Task: estimate the HSE06 hybrid DFT result for Tl2SnO3 (thallium tin oxide) in Pnma.
Answer: theoretical smallest direct gap 1.97 eV, theoretical band-gap energy (incl. SOC) 1.75 eV, density 8.85 g/cc and energy above the convex hull of competing phases -26 meV atom⁻¹